Calculated properties

ScHf2Fe9 in No. 166, neutral missing iron atom (V_Fe) (site 1 of 3), periodic cell with 36 atoms | r2SCAN meta-GGA | electronic density of states near the Fermi level (within about 0.4 eV) 0.598 states/eV per atom | spin polarization near the Fermi level -35.42 % | net spin magnetization integrated over the cell 52.83 μB | largest local magnetic moment (spin contribution) 2.752 μB
Hf2NiSi2 in P4/mbm, (100) surface, 9.2 Å film | mBEEF | electronic density of states near the Fermi level (within about 0.2 eV) 0.461 states/eV per atom